Relaxed structures from a DFT study of Sn at the coincidence interface of Mo(110) with Ru(0001)

They can include metastable forms and reference structures, such as a clean host or a free molecule. Learned potentials proposed many of the starting structures, and made any amorphous part.

A periodic cell (Mo89Ru64Sn), relaxed in r2SCAN with the first 31 atoms held:
154
Lattice="-5.4571 -7.7175 0 11.8238 -2.5725 0 -0.0549 -0.0776 21.9907" pbc="T T T"
Ru -0.762 -8.306 18.39
Ru -5.352 -7.652 18.4
Ru 6.519 -7.525 18.443
Ru 1.784 -7.045 18.424
Ru 4.373 -6.079 18.427
Ru -0.421 -5.485 18.424
Ru 6.842 -4.699 18.4
Ru 9.372 -3.754 18.443
Ru 4.514 -3.25 18.439
Ru -0.374 -2.723 18.427
Ru 2.247 -1.646 18.439
Ru 4.053 -8.742 18.524
Ru -2.884 -6.584 18.488
Ru 9.046 -6.485 18.524
Ru 7.026 -2.016 18.488
Ru 2.083 -4.283 18.559
Mo -3.232 -7.916 20.695
Mo 2.267 -7.928 20.73
Mo 4.991 -7.882 20.741
Mo 7.729 -7.918 20.704
Mo -0.415 -7.815 20.73
Mo 1.317 -5.367 20.724
Mo 6.768 -5.431 20.709
Mo -1.415 -5.324 20.73
Mo 4.039 -5.251 20.724
Mo 9.545 -5.314 20.741
Mo 0.518 -2.761 20.724
Mo 5.887 -2.788 20.695
Mo 11.262 -2.821 20.709
Mo 3.181 -2.73 20.727
Mo 8.598 -2.744 20.704
Mo 1.395 -9.114 0.944
Mo 4.115 -9.117 0.95
Mo 6.847 -9.122 0.949
Mo -2.248 -6.537 0.945
Mo 5.035 -3.963 0.947
Mo 7.752 -3.975 0.948
Mo 1.397 -1.388 0.944
Mo 4.129 -1.382 0.949
Mo 0.489 -6.531 0.974
Mo 3.21 -6.531 0.962
Mo 5.939 -6.545 0.96
Mo 8.664 -6.544 0.956
Mo -0.418 -3.966 0.96
Mo 2.306 -3.959 0.967
Mo 10.484 -3.97 0.961
Mo -3.154 -7.82 3.181
Mo -0.424 -7.817 3.171
Mo 2.301 -7.82 3.175
Mo 5.032 -7.823 3.18
Mo 7.758 -7.824 3.176
Mo 6.846 -5.252 3.168
Mo 9.578 -5.253 3.178
Mo -1.336 -5.247 3.175
Mo 1.393 -5.245 3.181
Mo 4.125 -5.246 3.177
Mo 0.484 -2.672 3.18
Mo 3.216 -2.673 3.176
Mo 5.938 -2.676 3.174
Mo 8.666 -2.681 3.174
Mo 11.395 -2.681 3.159
Mo 1.39 -9.102 5.391
Mo 4.122 -9.102 5.393
Mo 6.85 -9.108 5.4
Mo -2.24 -6.532 5.396
Mo 0.476 -6.521 5.411
Mo 3.21 -6.524 5.4
Mo 5.935 -6.528 5.401
Mo 8.667 -6.531 5.388
Mo -0.42 -3.957 5.407
Mo 2.307 -3.954 5.403
Mo 5.039 -3.963 5.41
Mo 7.753 -3.956 5.395
Mo 10.49 -3.957 5.397
Mo 1.392 -1.383 5.401
Mo 4.125 -1.382 5.405
Mo -3.15 -7.827 7.63
Mo -0.417 -7.814 7.6
Mo 2.305 -7.813 7.618
Mo 5.012 -7.818 7.606
Mo 7.743 -7.842 7.593
Mo 6.857 -5.259 7.643
Mo 1.406 -5.238 7.622
Mo 4.109 -5.232 7.631
Mo 9.592 -5.217 7.585
Mo 0.501 -2.667 7.63
Mo 3.217 -2.662 7.636
Mo 5.93 -2.662 7.625
Mo 8.653 -2.658 7.606
Mo 11.386 -2.679 7.62
Mo -1.351 -5.227 7.651
Mo 6.851 -9.123 9.835
Mo -2.279 -6.606 9.829
Mo 0.452 -6.557 9.827
Mo 5.859 -6.629 9.822
Mo 7.719 -3.869 9.813
Mo 10.41 -3.932 9.832
Mo 1.417 -9.125 9.854
Mo 4.127 -9.068 9.86
Mo 3.196 -6.475 9.864
Sn 8.72 -6.485 9.918
Mo 5.021 -3.976 9.877
Mo -0.27 -3.914 9.867
Mo 2.323 -3.945 9.894
Mo 1.384 -1.407 9.888
Mo 4.187 -1.298 9.853
Ru 1.163 -5.598 12.036
Ru 8.627 -2.358 12.035
Ru 5.662 -8.869 12.145
Ru -3.871 -7.844 12.11
Ru 8.103 -7.81 12.128
Ru 3.649 -4.594 12.139
Ru 6.181 -3.379 12.104
Ru 0.82 -8.317 12.153
Ru 3.385 -7.352 12.161
Ru -1.302 -6.832 12.155
Ru 5.854 -6.028 12.192
Ru 8.375 -4.975 12.192
Ru -1.211 -4.106 12.171
Ru 1.283 -2.916 12.152
Ru 3.737 -1.939 12.151
Ru -0.807 -1.318 12.19
Ru -0.734 -8.274 14.232
Ru 6.559 -7.556 14.248
Ru 1.8 -7.074 14.229
Ru -0.444 -5.495 14.234
Ru 9.338 -3.719 14.246
Ru 7.042 -2.07 14.244
Ru 6.376 -10.273 14.253
Ru 4.072 -8.743 14.288
Ru -2.934 -6.594 14.251
Ru 9.049 -6.47 14.283
Ru 4.298 -6.005 14.259
Ru 6.827 -4.801 14.261
Ru 2.049 -4.338 14.271
Ru 4.546 -3.277 14.254
Ru -0.272 -2.782 14.266
Ru 2.212 -1.627 14.257
Ru 5.647 -8.843 16.342
Ru 0.871 -8.363 16.332
Ru -3.831 -7.885 16.305
Ru 8.142 -7.756 16.324
Ru 3.369 -7.29 16.348
Ru -1.356 -6.789 16.329
Ru 5.914 -6.095 16.337
Ru 1.146 -5.616 16.298
Ru 8.422 -5.016 16.343
Ru 3.626 -4.563 16.339
Ru -1.178 -4.076 16.349
Ru 6.117 -3.342 16.304
Ru 1.309 -2.925 16.341
Ru 8.613 -2.302 16.322
Ru 3.81 -1.845 16.31
Ru -0.899 -1.277 16.339

A periodic cell (Mo89Ru64Sn), relaxed in r2SCAN with the first 31 atoms held:
154
Lattice="-5.4571 -7.7175 0 11.8238 -2.5725 0 -0.0549 -0.0776 21.9907" pbc="T T T"
Ru -0.762 -8.306 18.39
Ru -5.352 -7.652 18.4
Ru 6.519 -7.525 18.443
Ru 1.784 -7.045 18.424
Ru 4.373 -6.079 18.427
Ru -0.421 -5.485 18.424
Ru 6.842 -4.699 18.4
Ru 9.372 -3.754 18.443
Ru 4.514 -3.25 18.439
Ru -0.374 -2.723 18.427
Ru 2.247 -1.646 18.439
Ru 4.053 -8.742 18.524
Ru -2.884 -6.584 18.488
Ru 9.046 -6.485 18.524
Ru 7.026 -2.016 18.488
Ru 2.083 -4.283 18.559
Mo -3.232 -7.916 20.695
Mo 2.267 -7.928 20.73
Mo 4.991 -7.882 20.741
Mo 7.729 -7.918 20.704
Mo -0.415 -7.815 20.73
Mo 1.317 -5.367 20.724
Mo 6.768 -5.431 20.709
Mo -1.415 -5.324 20.73
Mo 4.039 -5.251 20.724
Mo 9.545 -5.314 20.741
Mo 0.518 -2.761 20.724
Mo 5.887 -2.788 20.695
Mo 11.262 -2.821 20.709
Mo 3.181 -2.73 20.727
Mo 8.598 -2.744 20.704
Mo 1.397 -9.116 0.945
Mo -2.247 -6.54 0.944
Mo 5.038 -3.966 0.948
Mo 7.751 -3.974 0.944
Mo 1.396 -1.389 0.949
Mo 4.13 -1.386 0.947
Mo 4.12 -9.121 0.952
Mo 6.848 -9.124 0.95
Mo 0.49 -6.534 0.977
Mo 3.21 -6.534 0.959
Mo 5.941 -6.548 0.96
Mo 8.665 -6.546 0.954
Mo -0.414 -3.971 0.957
Mo 2.308 -3.96 0.966
Mo 10.484 -3.974 0.961
Mo -3.149 -7.828 3.178
Mo -0.423 -7.821 3.173
Mo 2.308 -7.826 3.174
Mo 5.03 -7.825 3.175
Mo 7.761 -7.83 3.176
Mo 1.4 -5.251 3.181
Mo 6.852 -5.258 3.171
Mo 9.583 -5.254 3.167
Mo -1.337 -5.249 3.177
Mo 4.127 -5.25 3.175
Mo 0.488 -2.675 3.179
Mo 3.219 -2.675 3.175
Mo 5.94 -2.678 3.176
Mo 8.67 -2.684 3.174
Mo 11.398 -2.682 3.172
Mo 1.396 -9.11 5.392
Mo 4.124 -9.109 5.394
Mo 6.852 -9.113 5.387
Mo -2.239 -6.542 5.403
Mo 0.488 -6.535 5.396
Mo 3.221 -6.537 5.412
Mo 5.937 -6.536 5.398
Mo 8.675 -6.537 5.397
Mo -0.419 -3.962 5.404
Mo 2.31 -3.959 5.402
Mo 5.036 -3.964 5.398
Mo 7.759 -3.965 5.397
Mo 10.487 -3.972 5.4
Mo 1.4 -1.392 5.401
Mo 4.122 -1.384 5.419
Mo -3.164 -7.81 7.647
Mo -0.404 -7.823 7.6
Mo 2.3 -7.813 7.615
Mo 5.042 -7.828 7.617
Mo 7.78 -7.793 7.579
Mo -1.316 -5.24 7.62
Mo 1.404 -5.236 7.626
Mo 4.118 -5.233 7.625
Mo 6.851 -5.247 7.619
Mo 9.584 -5.249 7.611
Mo 0.497 -2.682 7.631
Mo 3.234 -2.674 7.632
Mo 5.948 -2.676 7.635
Mo 8.656 -2.673 7.611
Mo 11.381 -2.706 7.596
Mo 4.061 -9.057 9.831
Mo 0.479 -6.567 9.829
Mo -2.172 -6.517 9.84
Mo 5.925 -6.544 9.823
Mo 7.76 -3.973 9.838
Mo 10.387 -3.987 9.84
Mo 4.184 -1.296 9.844
Mo 1.415 -9.162 9.867
Sn 6.883 -9.163 9.901
Mo 3.226 -6.485 9.856
Mo 8.71 -6.513 9.86
Mo 2.311 -3.984 9.892
Mo 5.026 -3.985 9.883
Mo -0.364 -3.928 9.87
Mo 1.435 -1.501 9.878
Ru 1.153 -5.59 12.041
Ru 8.627 -2.354 12.039
Ru -3.854 -7.892 12.145
Ru 8.117 -7.735 12.09
Ru 3.643 -4.592 12.14
Ru 6.171 -3.363 12.101
Ru 1.279 -2.917 12.149
Ru 3.747 -1.925 12.147
Ru 5.606 -8.853 12.199
Ru 0.815 -8.314 12.153
Ru 3.387 -7.35 12.163
Ru -1.295 -6.825 12.159
Ru 5.852 -6.022 12.196
Ru 8.379 -5.006 12.158
Ru -1.239 -4.09 12.161
Ru -0.811 -1.316 12.181
Ru -0.728 -8.274 14.241
Ru 1.797 -7.07 14.23
Ru -2.932 -6.595 14.248
Ru -0.444 -5.487 14.235
Ru 9.336 -3.724 14.245
Ru 7.042 -2.068 14.246
Ru 4.065 -8.743 14.285
Ru -5.441 -7.697 14.253
Ru 6.556 -7.544 14.25
Ru 9.039 -6.477 14.273
Ru 4.292 -5.995 14.269
Ru 6.828 -4.795 14.258
Ru 2.049 -4.336 14.273
Ru 4.546 -3.275 14.252
Ru -0.275 -2.776 14.258
Ru 2.214 -1.625 14.251
Ru 5.647 -8.843 16.344
Ru 0.872 -8.362 16.334
Ru -3.83 -7.884 16.307
Ru 8.139 -7.756 16.322
Ru -1.359 -6.786 16.328
Ru 5.914 -6.091 16.338
Ru 1.145 -5.613 16.297
Ru 8.423 -5.019 16.341
Ru 3.624 -4.559 16.344
Ru 6.117 -3.338 16.305
Ru 1.304 -2.922 16.339
Ru 8.613 -2.304 16.322
Ru 3.807 -1.845 16.309
Ru -0.901 -1.272 16.333
Ru 3.366 -7.29 16.351
Ru -1.182 -4.075 16.35

A slab (Mo89Ru64Sn), relaxed in r2SCAN with the first 31 atoms held:
154
Lattice="-5.4571 -7.7175 0 11.8238 -2.5725 0 0 0 32.57" pbc="T T F"
Ru -0.761 -8.306 12.695
Ru -5.352 -7.652 12.705
Ru 6.519 -7.525 12.748
Ru 1.785 -7.045 12.729
Ru 4.373 -6.079 12.733
Ru -0.421 -5.485 12.729
Ru 6.843 -4.699 12.705
Ru 9.372 -3.754 12.748
Ru 4.515 -3.25 12.744
Ru -0.373 -2.723 12.733
Ru 2.247 -1.647 12.744
Ru 4.053 -8.742 12.829
Ru -2.884 -6.584 12.793
Ru 9.047 -6.485 12.829
Ru 7.027 -2.016 12.793
Ru 2.083 -4.283 12.865
Mo -3.232 -7.916 15
Mo 2.268 -7.928 15.035
Mo 4.991 -7.882 15.046
Mo 7.729 -7.918 15.009
Mo -0.414 -7.815 15.035
Mo 1.317 -5.367 15.029
Mo 6.769 -5.432 15.014
Mo -1.415 -5.324 15.035
Mo 4.04 -5.251 15.029
Mo 9.545 -5.314 15.046
Mo 0.519 -2.761 15.029
Mo 5.887 -2.788 15
Mo 11.263 -2.821 15.014
Mo 3.182 -2.73 15.032
Mo 8.598 -2.745 15.009
Ru 5.663 -8.871 6.51
Ru 0.883 -8.382 6.509
Ru -3.888 -7.896 6.503
Ru 8.157 -7.739 6.501
Ru 3.387 -7.262 6.51
Ru -1.379 -6.782 6.509
Ru 5.892 -6.131 6.517
Ru 1.119 -5.647 6.506
Ru 8.392 -5.009 6.511
Ru 3.621 -4.539 6.5
Ru -1.158 -4.049 6.509
Ru 10.896 -3.88 6.516
Ru 6.125 -3.402 6.502
Ru 1.332 -2.921 6.5
Ru 8.626 -2.281 6.501
Ru 3.841 -1.798 6.5
Ru 4.069 -8.708 8.544
Ru -0.704 -8.227 8.518
Ru 6.581 -7.569 8.536
Ru 1.802 -7.082 8.524
Ru -2.963 -6.595 8.53
Ru 4.302 -5.974 8.529
Ru -0.461 -5.483 8.524
Ru 6.815 -4.826 8.519
Ru 2.04 -4.348 8.531
Ru -2.748 -3.888 8.544
Ru 9.312 -3.712 8.536
Ru 4.531 -3.246 8.519
Ru -0.249 -2.756 8.528
Ru 7.045 -2.096 8.53
Ru 2.247 -1.632 8.518
Ru -0.004 -0.004 8.519
Ru 5.651 -8.851 10.637
Ru 0.877 -8.368 10.634
Ru -3.838 -7.896 10.604
Ru 8.149 -7.75 10.628
Ru 3.374 -7.273 10.642
Ru -1.365 -6.781 10.634
Ru 5.911 -6.1 10.632
Ru 1.142 -5.616 10.607
Ru 8.412 -5.015 10.637
Ru 3.626 -4.551 10.639
Ru -1.166 -4.063 10.642
Ru 6.111 -3.355 10.604
Ru 1.317 -2.92 10.638
Ru 8.619 -2.291 10.629
Ru 3.819 -1.828 10.597
Ru -0.905 -1.281 10.631
Mo 6.792 -9.202 17.248
Mo -2.3 -6.623 17.238
Mo 7.701 -4.057 17.245
Mo 4.983 -4.046 17.25
Mo 1.34 -1.469 17.247
Mo 4.073 -1.465 17.247
Mo 6.799 -1.48 17.243
Mo 4.067 -9.201 17.253
Mo 0.432 -6.616 17.277
Mo 3.157 -6.616 17.26
Mo 5.883 -6.624 17.251
Mo 8.609 -6.627 17.257
Mo 10.43 -4.052 17.26
Mo -0.474 -4.047 17.258
Mo 2.251 -4.042 17.262
Mo -3.214 -7.905 19.48
Mo -0.479 -7.905 19.467
Mo 2.252 -7.912 19.471
Mo 4.981 -7.911 19.479
Mo 7.705 -7.912 19.46
Mo -1.398 -5.33 19.478
Mo 1.339 -5.335 19.477
Mo 4.069 -5.333 19.469
Mo 6.798 -5.343 19.474
Mo 9.526 -5.333 19.481
Mo 0.432 -2.761 19.474
Mo 3.16 -2.758 19.47
Mo 5.888 -2.764 19.472
Mo 8.611 -2.765 19.472
Mo 11.339 -2.769 19.474
Mo 4.068 -9.195 21.702
Mo 6.795 -9.195 21.716
Mo -2.304 -6.622 21.7
Mo 0.428 -6.62 21.693
Mo 3.159 -6.624 21.697
Mo 5.891 -6.624 21.701
Mo 8.614 -6.62 21.716
Mo 4.981 -4.051 21.692
Mo 10.434 -4.05 21.696
Mo -0.479 -4.049 21.705
Mo 2.244 -4.045 21.707
Mo 7.709 -4.047 21.705
Mo 1.336 -1.476 21.703
Mo 4.065 -1.476 21.697
Mo 6.799 -1.481 21.704
Mo -3.198 -7.916 23.947
Mo -0.477 -7.91 23.935
Mo 2.242 -7.903 23.928
Mo 4.967 -7.902 23.946
Mo -1.38 -5.344 23.945
Mo 1.345 -5.339 23.929
Mo 4.064 -5.335 23.936
Mo 6.785 -5.327 23.947
Mo 9.52 -5.35 23.94
Mo 3.169 -2.769 23.929
Mo 5.877 -2.758 23.931
Mo 11.348 -2.748 23.94
Mo 7.706 -7.908 23.96
Mo 8.639 -2.781 23.958
Mo 0.404 -2.746 23.96
Mo 4.016 -9.119 26.049
Mo -0.428 -4.125 26.05
Mo 7.616 -4.015 26.05
Mo 1.429 -1.514 26.049
Mo 6.784 -9.196 26.077
Mo -2.294 -6.631 26.058
Mo 0.425 -6.644 26.076
Mo 3.162 -6.599 26.073
Mo 5.882 -6.613 26.059
Mo 8.626 -6.62 26.077
Mo 2.257 -4.052 26.071
Mo 4.952 -4.06 26.082
Mo 4.093 -1.466 26.081
Mo 6.785 -1.475 26.069
Sn 10.435 -4.049 26.587

A slab (Mo90Ru64Sn), relaxed in r2SCAN with the first 31 atoms held:
155
Lattice="-5.4571 -7.7175 0 11.8238 -2.5725 0 0 0 32.57" pbc="T T F"
Ru -0.761 -8.306 12.695
Ru -5.352 -7.652 12.705
Ru 6.519 -7.525 12.748
Ru 1.785 -7.045 12.729
Ru 4.373 -6.079 12.733
Ru -0.421 -5.485 12.729
Ru 6.843 -4.699 12.705
Ru 9.372 -3.754 12.748
Ru 4.515 -3.25 12.744
Ru -0.373 -2.723 12.733
Ru 2.247 -1.647 12.744
Ru 4.053 -8.742 12.829
Ru -2.884 -6.584 12.793
Ru 9.047 -6.485 12.829
Ru 7.027 -2.016 12.793
Ru 2.083 -4.283 12.865
Mo -3.232 -7.916 15
Mo 2.268 -7.928 15.035
Mo 4.991 -7.882 15.046
Mo 7.729 -7.918 15.009
Mo -0.414 -7.815 15.035
Mo 1.317 -5.367 15.029
Mo 6.769 -5.432 15.014
Mo -1.415 -5.324 15.035
Mo 4.04 -5.251 15.029
Mo 9.545 -5.314 15.046
Mo 0.519 -2.761 15.029
Mo 5.887 -2.788 15
Mo 11.263 -2.821 15.014
Mo 3.182 -2.73 15.032
Mo 8.598 -2.745 15.009
Sn 11.817 -2.573 4.406
Ru 5.609 -8.776 6.488
Ru 0.883 -8.384 6.51
Ru -3.77 -7.916 6.476
Ru 8.159 -7.733 6.502
Ru 3.407 -7.266 6.51
Ru -1.383 -6.8 6.509
Ru 5.879 -6.143 6.517
Ru 1.113 -5.633 6.501
Ru 8.391 -5 6.509
Ru 3.619 -4.541 6.502
Ru -1.145 -4.047 6.508
Ru 10.836 -3.962 6.491
Ru 6.142 -3.403 6.499
Ru 1.335 -2.932 6.502
Ru 8.613 -2.283 6.505
Ru 3.834 -1.781 6.501
Ru -0.697 -8.228 8.521
Ru 6.587 -7.566 8.54
Ru 1.799 -7.079 8.519
Ru -2.961 -6.587 8.535
Ru 4.297 -5.969 8.531
Ru -0.457 -5.486 8.525
Ru 6.812 -4.824 8.52
Ru 2.042 -4.354 8.527
Ru -2.745 -3.884 8.54
Ru 9.309 -3.71 8.542
Ru 4.537 -3.249 8.515
Ru -0.245 -2.76 8.536
Ru 7.036 -2.096 8.529
Ru 2.247 -1.64 8.53
Ru -0.006 -0.009 8.5
Ru 4.061 -8.706 8.558
Ru 5.658 -8.858 10.63
Ru 0.876 -8.366 10.636
Ru -3.846 -7.894 10.598
Ru 8.148 -7.75 10.632
Ru 3.371 -7.27 10.643
Ru -1.363 -6.782 10.633
Ru 5.911 -6.099 10.631
Ru 1.145 -5.617 10.609
Ru 8.412 -5.019 10.637
Ru 3.626 -4.548 10.64
Ru -1.17 -4.064 10.644
Ru 6.109 -3.354 10.606
Ru 1.315 -2.922 10.645
Ru 8.618 -2.294 10.634
Ru 3.823 -1.83 10.598
Ru -0.9 -1.276 10.629
Mo 6.792 -9.203 17.246
Mo -2.302 -6.62 17.242
Mo 7.699 -4.057 17.245
Mo 4.982 -4.046 17.247
Mo 1.341 -1.47 17.248
Mo 4.075 -1.465 17.245
Mo 6.798 -1.479 17.243
Mo 4.066 -9.201 17.253
Mo 0.434 -6.617 17.275
Mo 3.156 -6.615 17.258
Mo 5.886 -6.627 17.255
Mo 8.611 -6.625 17.253
Mo 10.431 -4.053 17.256
Mo -0.472 -4.048 17.258
Mo 2.252 -4.042 17.262
Mo -3.209 -7.908 19.474
Mo -0.479 -7.905 19.468
Mo 2.252 -7.911 19.474
Mo 4.977 -7.908 19.474
Mo 7.705 -7.912 19.471
Mo -1.394 -5.333 19.473
Mo 1.339 -5.336 19.479
Mo 4.069 -5.333 19.471
Mo 6.794 -5.34 19.468
Mo 9.525 -5.335 19.474
Mo 0.432 -2.761 19.472
Mo 3.162 -2.759 19.472
Mo 5.887 -2.763 19.474
Mo 8.612 -2.765 19.47
Mo 11.34 -2.766 19.468
Mo 1.337 -9.195 21.7
Mo 4.069 -9.195 21.702
Mo 6.796 -9.194 21.703
Mo -2.298 -6.624 21.7
Mo 0.43 -6.622 21.701
Mo 3.158 -6.622 21.705
Mo 5.886 -6.622 21.701
Mo 8.614 -6.621 21.702
Mo 10.435 -4.05 21.701
Mo -0.48 -4.049 21.705
Mo 2.249 -4.049 21.703
Mo 4.98 -4.049 21.7
Mo 7.707 -4.049 21.703
Mo 1.338 -1.474 21.701
Mo 4.068 -1.477 21.705
Mo -3.209 -7.907 23.945
Mo -0.48 -7.909 23.945
Mo 2.249 -7.908 23.945
Mo 4.977 -7.91 23.945
Mo 7.706 -7.908 23.943
Mo -1.39 -5.336 23.945
Mo 1.34 -5.334 23.946
Mo 4.068 -5.336 23.946
Mo 6.797 -5.335 23.946
Mo 9.524 -5.336 23.945
Mo 0.43 -2.763 23.946
Mo 3.158 -2.763 23.943
Mo 5.888 -2.763 23.946
Mo 8.615 -2.763 23.944
Mo 11.344 -2.762 23.946
Mo 1.34 -9.194 26.067
Mo 4.069 -9.194 26.069
Mo 6.796 -9.194 26.068
Mo -2.299 -6.621 26.067
Mo 0.43 -6.622 26.069
Mo 3.158 -6.621 26.066
Mo 5.888 -6.622 26.068
Mo 8.616 -6.621 26.069
Mo 2.247 -4.051 26.07
Mo 7.707 -4.05 26.067
Mo -0.48 -4.049 26.067
Mo 4.976 -4.049 26.067
Mo 10.434 -4.048 26.068
Mo 1.34 -1.478 26.067
Mo 4.068 -1.476 26.067

A slab (Mo90Ru64Sn), relaxed in r2SCAN with the first 31 atoms held:
155
Lattice="-5.4571 -7.7175 0 11.8238 -2.5725 0 0 0 32.57" pbc="T T F"
Ru -0.761 -8.306 12.695
Ru -5.352 -7.652 12.705
Ru 6.519 -7.525 12.748
Ru 1.785 -7.045 12.729
Ru 4.373 -6.079 12.733
Ru -0.421 -5.485 12.729
Ru 6.843 -4.699 12.705
Ru 9.372 -3.754 12.748
Ru 4.515 -3.25 12.744
Ru -0.373 -2.723 12.733
Ru 2.247 -1.647 12.744
Ru 4.053 -8.742 12.829
Ru -2.884 -6.584 12.793
Ru 9.047 -6.485 12.829
Ru 7.027 -2.016 12.793
Ru 2.083 -4.283 12.865
Mo -3.232 -7.916 15
Mo 2.268 -7.928 15.035
Mo 4.991 -7.882 15.046
Mo 7.729 -7.918 15.009
Mo -0.414 -7.815 15.035
Mo 1.317 -5.367 15.029
Mo 6.769 -5.432 15.014
Mo -1.415 -5.324 15.035
Mo 4.04 -5.251 15.029
Mo 9.545 -5.314 15.046
Mo 0.519 -2.761 15.029
Mo 5.887 -2.788 15
Mo 11.263 -2.821 15.014
Mo 3.182 -2.73 15.032
Mo 8.598 -2.745 15.009
Sn 10.212 -2.479 4.296
Ru 5.668 -8.863 6.487
Ru 0.888 -8.385 6.511
Ru -3.878 -7.9 6.5
Ru 8.154 -7.74 6.506
Ru 3.383 -7.257 6.506
Ru -1.383 -6.785 6.505
Ru 5.891 -6.136 6.519
Ru 1.124 -5.649 6.504
Ru 8.395 -5.016 6.505
Ru 3.622 -4.541 6.497
Ru -1.161 -4.043 6.511
Ru 6.128 -3.403 6.504
Ru 1.333 -2.919 6.503
Ru 8.614 -2.277 6.477
Ru 3.841 -1.793 6.498
Ru -0.929 -1.323 6.499
Ru 4.069 -8.707 8.55
Ru -0.706 -8.223 8.516
Ru 1.798 -7.081 8.52
Ru -2.957 -6.592 8.527
Ru 4.302 -5.968 8.526
Ru -0.459 -5.489 8.521
Ru 6.813 -4.825 8.516
Ru 2.044 -4.348 8.529
Ru -2.745 -3.888 8.541
Ru 9.309 -3.712 8.542
Ru 4.527 -3.246 8.516
Ru -0.243 -2.763 8.543
Ru 7.036 -2.097 8.546
Ru 2.251 -1.636 8.516
Ru -0.003 -0.003 8.526
Ru 6.582 -7.567 8.55
Ru 5.651 -8.853 10.632
Ru 0.877 -8.364 10.634
Ru -3.835 -7.896 10.606
Ru 8.151 -7.751 10.629
Ru 3.372 -7.273 10.641
Ru -1.365 -6.782 10.634
Ru 5.91 -6.098 10.632
Ru 1.143 -5.616 10.607
Ru 8.41 -5.016 10.638
Ru 3.626 -4.55 10.638
Ru -1.168 -4.065 10.642
Ru 6.109 -3.358 10.605
Ru 1.32 -2.919 10.641
Ru 8.62 -2.292 10.623
Ru 3.818 -1.828 10.597
Ru -0.906 -1.282 10.623
Mo 6.792 -9.203 17.245
Mo -2.302 -6.62 17.242
Mo 7.7 -4.057 17.245
Mo 4.982 -4.046 17.247
Mo 1.342 -1.47 17.248
Mo 4.075 -1.465 17.245
Mo 6.799 -1.479 17.243
Mo 4.066 -9.2 17.252
Mo 0.434 -6.617 17.275
Mo 3.156 -6.614 17.258
Mo 5.886 -6.627 17.256
Mo 8.61 -6.625 17.253
Mo 10.431 -4.052 17.255
Mo -0.472 -4.048 17.258
Mo 2.252 -4.042 17.261
Mo -3.209 -7.908 19.474
Mo -0.478 -7.905 19.468
Mo 2.253 -7.911 19.473
Mo 4.978 -7.908 19.474
Mo 7.706 -7.912 19.47
Mo -1.394 -5.333 19.473
Mo 1.339 -5.336 19.479
Mo 4.069 -5.332 19.471
Mo 6.794 -5.34 19.468
Mo 9.525 -5.335 19.474
Mo 0.432 -2.761 19.472
Mo 3.162 -2.759 19.472
Mo 5.887 -2.763 19.474
Mo 8.612 -2.765 19.47
Mo 11.341 -2.766 19.468
Mo 1.337 -9.195 21.699
Mo 4.069 -9.195 21.702
Mo 6.796 -9.194 21.703
Mo -2.298 -6.624 21.7
Mo 0.43 -6.622 21.701
Mo 3.159 -6.622 21.705
Mo 5.886 -6.622 21.7
Mo 8.614 -6.621 21.702
Mo 10.435 -4.05 21.701
Mo -0.48 -4.049 21.705
Mo 2.249 -4.049 21.702
Mo 4.98 -4.049 21.7
Mo 7.707 -4.049 21.703
Mo 1.338 -1.474 21.7
Mo 4.068 -1.477 21.705
Mo -3.208 -7.907 23.945
Mo -0.48 -7.909 23.945
Mo 2.249 -7.908 23.945
Mo 4.977 -7.91 23.945
Mo 7.706 -7.908 23.943
Mo -1.389 -5.336 23.944
Mo 1.34 -5.334 23.946
Mo 4.068 -5.336 23.945
Mo 6.797 -5.335 23.945
Mo 9.524 -5.336 23.945
Mo 0.43 -2.764 23.945
Mo 3.159 -2.763 23.942
Mo 5.888 -2.763 23.945
Mo 8.615 -2.763 23.943
Mo 11.344 -2.762 23.945
Mo 1.34 -9.194 26.067
Mo 4.069 -9.193 26.069
Mo 6.796 -9.194 26.067
Mo -2.299 -6.622 26.066
Mo 0.43 -6.622 26.069
Mo 3.159 -6.622 26.066
Mo 5.888 -6.622 26.067
Mo 8.617 -6.621 26.069
Mo 2.247 -4.051 26.069
Mo 7.707 -4.05 26.067
Mo -0.48 -4.049 26.066
Mo 4.976 -4.049 26.067
Mo 10.434 -4.048 26.067
Mo 1.341 -1.478 26.067
Mo 4.068 -1.476 26.067
